With LDA, we obtain for trigonal Ca$_2$SeF$_2$ (space group P$\bar{3}$m1) (on the lattice of Ca2SF2) a conduction-band effective mass of 0.63 m_0.

With LDA, we obtain for GaAl3As4 (space group P-43m) a conduction-band effective mass of 0.14 m_0.

With HISS, we obtain for hexagonal CaGaAsO (space group P6$_3$mc) (+1.5% shear strain between [0001] and [1-100]) (remark: doubtful) a conduction-band effective mass of 0.27 m_0.

Calculations on Na2ScBiSe2S2 (space group P2/m) (+0.5% biaxial strain in the (001) plane) with vdW-DF-cx (remark: doubtful) yield a conduction-band effective mass of 0.77 m_0.

Calculations on orthorhombic MgZnSe$_2$ (space group Pmc2$_1$) with HSE06 yield a conduction-band effective mass of 0.17 m_0.

With r2SCAN, we obtain for karrooite (MgTi2O5) (space group Cmcm) (+0.8% biaxial strain in the (010) plane) (remark: doubtful) a conduction-band effective mass of 1.83 m_0.

With rVV10, we obtain for C12H14Cl4N4O2Pt (space group P-1) (at 6 GPa) a conduction-band effective mass of 2.23 m_0.

With r2SCAN, we obtain for orthorhombic Pb$_4$GaTaO$_8$ (space group Cmmm) (at 4 GPa) a conduction-band effective mass of 0.35 m_0.

With r2SCAN, we obtain for triclinic MgCdZnSe$_2$S (space group P1) (P1 order with 56% unlike pairs) a conduction-band effective mass of 0.17 m_0.

With r2SCAN+SOC, we obtain for tetragonal InAl$_4$Sb$_2$As$_3$ (space group I$\bar{4}$m2) a conduction-band effective mass of 0.15 m_0.

With r2SCAN+D3(BJ), we obtain for monoclinic C$_7$H$_5$N (space group Pc) a conduction-band effective mass of 2.21 m_0.

With PBEsol, we obtain for BaGa2B2O7 (space group R32) a conduction-band effective mass of 0.57 m_0.

With r2SCAN, we obtain for cubic PtN$_2$ (space group Pa$\bar{3}$) (+1% uniaxial strain along [001]) a conduction-band effective mass of 0.55 m_0.

With PBEsol, we obtain for rhombohedral LaAlP$_2$O$_6$ (space group R$\bar{3}$m) (on the lattice of LaAlB2O6) (remark: doubtful) a conduction-band effective mass of 3.45 m_0.

With HSE06+D3, we obtain for monoclinic FeNb$_2$S$_6$ (space group Cm) (+1.6% uniaxial strain along [010], other dimensions held) (remark: doubtful) a conduction-band effective mass of 0.99 m_0.

With LDA, we obtain for rhombohedral Pb$_4$CdSe$_3$Te$_2$ (space group R$\bar{3}$m) a conduction-band effective mass of 0.16 m_0.

With r2SCAN+D3(BJ), we obtain for monoclinic C$_{10}$H$_{10}$F$_6$ClN$_2$P (space group C2/m) (+3% shear strain between [100] and [010]) (remark: doubtful) a conduction-band effective mass of 3.50 m_0.

With PBEsol, we obtain for cubic Ba$_6$SnO$_8$ (space group Fm$\bar{3}$m) a conduction-band effective mass of 0.41 m_0.

With r2SCAN+D4, we obtain for tetragonal CHN (space group I4mm) (at 1 GPa) (remark: doubtful) a conduction-band effective mass of 1.61 m_0.

With r2SCAN, we obtain for tetragonal Be$_4$ZnSe$_5$ (space group I$\bar{4}$m2) (remark: doubtful) a conduction-band effective mass of 0.40 m_0.

With GLLB-SC, we obtain for orthorhombic GeH$_3$Cl (space group Cmc2$_1$) (at 1 GPa) a conduction-band effective mass of 0.61 m_0.

With r2SCAN+D4, we obtain for demicheleite-(Cl) (BiSCl) (space group Pnma) a conduction-band effective mass of 0.65 m_0.

With LDA, we obtain for rhombohedral CH$_6$BF$_4$N$_3$ (space group R3m) (at 6 GPa) (remark: doubtful) a conduction-band effective mass of 2.50 m_0.

With MN15-L, we obtain for tetragonal Cs$_3$TaS$_4$ (space group I$\bar{4}$2m) a conduction-band effective mass of 0.87 m_0.